NbFe$_2$In in #225, under biaxial strain of +1% in the (110) plane by HSE06 → theoretical smallest direct gap 1.617 eV, energy relative to the unstrained cell 3.765 meV/atom, mean in-plane stress, positive in tension 4.229 GPa
MoRu in #129 by AM05 → density of states within about 0.2 eV of the Fermi level 1.100 states/eV per atom, mean Fermi velocity 3.371 10⁵ m/s